Simulation summary

Zr5ZnSn3 (P63/mcm, no. 193)
functional: DFT (r2SCAN)
volume per atom: 21.3 Å3/atom